We ran RPBE//r2SCAN+rVV10 on the reaction O-Si(SiCl3)Cl2* + H2O + H2O → O-Si(SiCl3)Cl(OH)* + HCl + H2O (co-reactant's ligand exchange; following O-H* + Si2Cl6 → O-Si(SiCl3)Cl2* + HCl; the grafted Si is bonded to one O of the surface; SiCl3 = trichlorosilyl) on α-cristobalite SiO2(101) with single silanols (one OH per surface Si) at 4.9 per nm² (in-plane supercell area 1.63 nm²) (remark: not checked against measurements) and found that its pre-reaction co-adsorption energy of both molecules, negative for binding is -0.54 eV, its E(separated products) − E(separated reactants) is -0.03 eV, its E_rxn at the most stable site found (separated products vs. separated reactants) is -0.14 eV, its ΔE_rxn from the separated reactants to the adsorbed products, prior to desorption is -0.09 eV and its ΔE_des for release of both gas-phase products is 0.07 eV.